PET-OMAD-S (machine-learned potential) gives a sheet of Pb3GeSe4 an energy of mixing from GeSe and PbSe as such sheets of 18.81 meV/atom.